DFT results

monoclinic Ca$_{2}$FeSbO$_{6}$ [No. 11] was studied in r²SCAN+U, where its ΔH$_{f}$ equals -2.45 eV atom⁻¹.
LaMg2Rh2 [I4/mmm] was studied in r2SCAN, where its ΔH$_{f}$ equals -0.53 eV atom⁻¹.